Calculated properties

Compound; Space group; Case; Theory; Formation energy per atom [eV/atom]; experiment
orthorhombic Nb5VS8; Pbam; -; r²SCAN; -1.31; -
orthorhombic SrMnGeO5; P2_12_12_1; -; r²SCAN+U; -2.11; -
SiO2; P63/mmc; -; r²SCAN+rVV10; -2.42; SiO2 (phase not stated): formation enthalpy = -217.7 kcal/mol (298 K, crystalline)
monoclinic NaIn4Ru3O14; C2; -; r²SCAN; -1.47; -
triclinic Zn2Nb2Te5; P1; -; r²SCAN+rVV10; -0.47; -
orthorhombic HfTaN3; Cmcm; -; B3LYP; -1.38; -
orthorhombic AlGe2N3; Pnma; -; r²SCAN; -0.45; -
triclinic AgAuCF6; P-1; -; r²SCAN+rVV10; -1.55; -
tetragonal Cr5Ge; P4_2/mmc; -; r²SCAN; 0.19; -
orthorhombic Cu3PdO4; Fmmm; -; r²SCAN+U; -0.79; -
monoclinic CaSi2Sb; C2/m; -; r²SCAN; -0.32; -
orthorhombic MgInSi; Cmcm; -; r²SCAN; 0.07; -
hexagonal SrCdPb; P6_3mc; -; r²SCAN; -0.57; -
orthorhombic HfAl3Si; Pmma; -; r²SCAN; -0.30; -
Sr3LaMo3O12; P-1; -; HSE; -2.59; -
orthorhombic Ba2Sr2BeO5; P2_12_12_1; -; r²SCAN; -2.85; -
MgSb5; P63/mcm; -; r²SCAN+rVV10; 0.01; -
tetragonal Ir5Bi; P4/nmm; -; r²SCAN; 0.31; -
monoclinic Cu2ZnAs2; C2; -; r²SCAN+rVV10; -0.07; -
Na19Sm13Bi8O40; P1; -; r²SCAN+rVV10; -2.42; -
orthorhombic Ca2RhSi; Cmcm; -; r²SCAN; -0.59; -
tetragonal TiV4NiGa2; P-4m2; -; r²SCAN; -0.28; -
orthorhombic LiNiB6; Cmce; non-spin-polarized; r²SCAN; 0.02; -
orthorhombic Ba3IrO5; Immm; -; r²SCAN; -2.27; -